According to HSE06, Sr2YInTe4 [P2/m] has a theoretical smallest direct gap of 0.974 eV.
At the evGW@r²SCAN level, rhombohedral La2CdPtO6 [R-3] (-1.2% uniaxial strain along [1-100]) shows a theoretical smallest direct gap of 4.125 eV.
At the HSEsol level, trigonal Ge2CdBr6 [P-31m] shows a theoretical smallest direct gap of 3.239 eV.
According to r2SCAN, ScB4P5 [I-4] has a theoretical smallest direct gap of 1.856 eV.
At the HSE06 level, orthorhombic Cd3Be2Te5 [Imm2] shows a theoretical smallest direct gap of 2.196 eV.
According to DD-RSH-CAM, trigonal Bi2Te2ICl [P3m1] has a theoretical smallest direct gap of 1.565 eV.
According to evGW0@r²SCAN, tetragonal CuSc4AlTe8 [P-42m] has a theoretical smallest direct gap of 1.950 eV.
According to LDA, monoclinic InBiSb2S3Te3 [Pm] has a theoretical smallest direct gap of 0.406 eV.
According to mTASK, carbon dioxide phase III has a theoretical smallest direct gap of 10.14 eV.
According to PBEsol, rhombohedral Ru2Ge3 [R-3c] (+0.5% biaxial strain in the (10-10) plane) (remark: doubtful: the gap is so narrow that the bands may be crossed or inverted) has a theoretical smallest direct gap of 0.257 eV. In experiments on unstrained Ru2Ge3 (high-temperature, P-4c2), the band gap is 0.34 eV (thermal gap).
According to HSE06+D3, Sc2BiSbSe6 [Cm] (+1.5% shear strain between [001] and [010]) has a theoretical smallest direct gap of 1.475 eV, an energy relative to the unstrained cell of 0.580 meV/atom and a shear stress of 0.473 GPa.
According to HSE06, monoclinic barium dititanate [C2/m] (+1.12% shear strain between [100] and [010]) has a theoretical smallest direct gap of 3.870 eV.
At the HSE06 level, triclinic Sc2SnTeSe4 [P1] shows a theoretical smallest direct gap of 1.647 eV.
At the HSE06+D3(BJ) level, triclinic C18H4Cl4As4S4 [P-1] shows a theoretical smallest direct gap of 1.562 eV.
At the HSE06 level, cadmium tin phosphide chalcopyrite (+2% biaxial strain in the (100) plane) shows a theoretical smallest direct gap of 1.067 eV, a hole mass (harmonic mean over directions) of 0.175 m_e, an energy relative to the unstrained cell of 5.252 meV/atom and a mean in-plane stress, positive in tension of 1.708 GPa. In the lab, unstrained CdSnP2 (I-42d) shows a band gap of 1.14 eV.
According to LDA, orthorhombic BaPb4Te5 [Immm] has a theoretical smallest direct gap of 1.178 eV.